Ga3AlO6 [Cm] (+1% biaxial strain in the (100) plane) was studied in GGA-PBE, where its distance from O to its farthest first-shell neighbor equals 2.116 Å and its ε$_{zz}$ (z normal to the (100) plane) equals -1.126 %.

Within GGA-PBE, Al$_{10}$Ba$_{10}$BiIn [Pmm2, No. 25] (biaxial ε$_∥$ = +0.8%, (001) plane) is found to have a density of states within about 0.4 eV of the Fermi energy of 0.530 states/eV per atom.

Within RPBE, MnNa$_6$Te$_4$ [P6$_3$mc, No. 186] (FM ordering) is found to have a theoretical energy band gap of 1.63 eV.

AgAl [P-6m2, No. 187] (uniaxially strained by +0.8% along [0001]) was studied in GGA-PBE (remark: without LO-TO splitting), where its highest Γ-point phonon frequency equals 243 cm⁻¹.

Within RPBE, AlCMn$_3$ [Pm-3m, No. 221] (P = 2.5 GPa) is found to have an average volume per atom of 11.1 Å³ per atom.

lead zirconate [Amm2, No. 38] (uniaxially strained by -1.6% along [100]) was studied in r²SCAN, where its m$_h$* (harmonic average over directions) equals 0.603 m_0.

Within GGA-PBEsol, ordered Ta$_{0.2}$Nb$_{0.8}$N [Amm2, No. 38] (biaxial ε$_∥$ = +0.8%, (001) plane) is found to have an average volume per atom of 10.8 Å³ per atom.

Within GGA-PBEsol, N$_3$Nb$_2$Ta [Immm, No. 71] (P = 2 GPa) is found to have an average volume per atom of 10.5 Å³ per atom.

NbSi [Cmmm, No. 65] was studied in GGA-PBE, where its density of states within about 0.2 eV of the Fermi energy equals 0.531 states/eV per atom.

Al$_2$GaInSb$_4$ [P1, No. 1] (ordering with P1 symmetry, 50% of pairs unlike) was studied in GGA-PBE, where its theoretical density equals 4.764 g cm⁻³, its average nearest-neighbor distance equals 2.711 Å, its a-axis lattice constant equals 7.736 Å, its b equals 8.947 Å and its c-axis lattice parameter equals 8.950 Å.

ceria (CeO$_2$) (biaxial ε$_∥$ = +2%, (111) plane) was studied in DFT-LDA (remark: doubtful), where its m$_h$* (harmonic average over directions) equals 1.382 m_0.

Ge$_2$HfSi$_2$Ti$_3$ [Pm, No. 6] (uniaxially strained by -2% along [100]) was studied in r²SCAN, where its density of states within about 0.2 eV of the Fermi energy equals 0.256 states/eV per atom.

ordered Hf$_{0.25}$Zr$_{0.75}$N [P-6m2, No. 187] was studied in SCAN (remark: doubtful: it includes the strain energy of another functional's geometry), where its E$_f$ equals -1.96 eV per atom.

BrIInK [R3m, No. 160] (P = 1.5 GPa) was studied in GGA-PBE, where its a-axis lattice constant equals 4.737 Å, its c-axis lattice parameter equals 23.34 Å, its theoretical density equals 3.962 g cm⁻³, its average nearest-neighbor distance equals 3.301 Å and its mean bond length between the In site and its 6 nearest neighbours equals 3.365 Å.

Within DFT-LDA, CuGa$_4$Ru [Pmmm, No. 47] (biaxial ε$_∥$ = +1.5%, (001) plane) is found to have a theoretical energy band gap of 0.00 eV.

FeSbV [F-43m, No. 216] (at the lattice parameters of NbFeSb) was studied in LDA (VWN) (remark: doubtful: the gap is so narrow that the bands may be inverted), where its electron effective mass m* equals 0.55 m_0.